Computed values

PET-OMat-S (machine-learned potential) gives InAu4Sb3 in Cm, No. 8 (remark: doubtful: the cell and its end members may not have kept one structure) an E_mix (ref. AuSb and AuIn, both P21/m) of -2.088 meV/atom.